the aqueous cleavage of the Ge-Si bond of GeH3-SiH3 (a cluster model of SiGe) by OH⁻, 3 further explicit waters, etchant at 1 mol/L, direct path with no adduct / ωB97M-V/C-PCM//B3LYP-D4 (remark: this method missed its lab check; ωB97M-V's barriers for Ge and SiGe are far above those from measured etch rates) / overall free-energy barrier ΔG‡ (25 °C, largest climb from the reactants or any earlier minimum) 108.7 kJ/mol / log10 of the per-bond transition state theory rate in s⁻¹ at 25 °C in 1 M etchant -6.3